Calculated properties

According to r²SCAN, LaTlO3 (P63/mmc, no. 194) (remark: doubtful) has a hole effective mass mh* harmonically averaged over directions of 3.658 m_e.